When tetragonal GaCs<sub>2</sub>Br<sub>5</sub> in I4mm, #107 is calculated with r2SCAN+SOC, the valence-band spin splitting is 0.00 meV, the spin-splitting parameter α of the valence band is 0.06 eV Å and the conduction-electron spin splitting is 0.00 meV. We ran r2SCAN+SOC on Sr2AgAs in Fm-3m and found that its valence-band spin splitting is 0.00 meV, its spin-splitting parameter α of the valence band is 0.00 eV Å, its conduction-electron spin splitting is 0.00 meV and its SOC-induced spin-splitting parameter α (conduction band) is 0.00 eV Å. When trigonal TiHf<sub>2</sub>Ba<sub>3</sub>O<sub>9</sub> in P-3m1, #164 is calculated with r2SCAN+SOC, the valence-band spin splitting is 0.00 meV, the spin-splitting parameter α of the valence band is 0.00 eV Å, the spin-orbit split-off energy of the conduction band is 0.089 eV, the conduction-electron spin splitting is 0.00 meV and the SOC-induced spin-splitting parameter α (conduction band) is 0.00 eV Å. We ran r2SCAN+SOC on triclinic SrBaSi<sub>4</sub>O<sub>4</sub>N<sub>4</sub> in P1, #1 and found that its valence-band spin splitting is 0.00 meV and its conduction-electron spin splitting is 0.00 meV. When monoclinic BiCs<sub>3</sub>F<sub>6</sub> in P2<sub>1</sub>/c, #14 is calculated with r2SCAN+SOC, the valence-band spin splitting is 0.00 meV, the spin-splitting parameter α of the valence band is 0.00 eV Å, the conduction-electron spin splitting is 0.00 meV and the SOC-induced spin-splitting parameter α (conduction band) is 0.00 eV Å. We ran r2SCAN+SOC on C2H6SeSCl2 in P21 and found that its valence-band spin splitting is 9 meV and its conduction-electron spin splitting is 110 meV. When triclinic C<sub>7</sub>H<sub>8</sub>AuBrN<sub>2</sub> in P-1, #2 is calculated with r2SCAN+SOC, the valence-band spin splitting is 0.00 meV, the spin-splitting parameter α of the valence band is 0.00 eV Å, the conduction-electron spin splitting is 0.00 meV and the SOC-induced spin-splitting parameter α (conduction band) is 0.00 eV Å. We ran r2SCAN+SOC on orthorhombic CuCeCsS<sub>3</sub> in Cmcm, #63 and found that its valence-band spin splitting is 0.00 meV, its spin-splitting parameter α of the valence band is 0.00 eV Å, its conduction-electron spin splitting is 0.00 meV and its SOC-induced spin-splitting parameter α (conduction band) is 0.00 eV Å. We ran r2SCAN+SOC on rhombohedral BiRbSeS in R3m, #160 and found that its valence-band spin splitting is 81 meV, its conduction-electron spin splitting is 0.00 meV and its SOC-induced spin-splitting parameter α (conduction band) is 0.06 eV Å. When orthorhombic BiSrLi in Pnma, #62 is calculated with r2SCAN+SOC, the valence-band spin splitting is 0.00 meV, the spin-splitting parameter α of the valence band is 0.00 eV Å, the conduction-electron spin splitting is 0.00 meV and the SOC-induced spin-splitting parameter α (conduction band) is 0.00 eV Å. We ran r2SCAN+SOC on strontiohurlbutite (SrBe<sub>2</sub>P<sub>2</sub>O<sub>8</sub>) and found that its valence-band spin splitting is 0.00 meV, its spin-splitting parameter α of the valence band is 0.00 eV Å, its conduction-electron spin splitting is 0.00 meV and its SOC-induced spin-splitting parameter α (conduction band) is 0.00 eV Å. We ran r2SCAN+SOC on monoclinic HfTh<sub>2</sub>Ca<sub>3</sub>P<sub>6</sub> in C2/m, #12 and found that its valence-band spin splitting is 0.00 meV, its spin-splitting parameter α of the valence band is 0.00 eV Å, its conduction-electron spin splitting is 0.00 meV and its SOC-induced spin-splitting parameter α (conduction band) is 0.00 eV Å.